La2BiO2(101) [I4/mmm], 7.7 Å film by SevenNet-0 (machine-learned potential) → surface energy 0.47 J/m²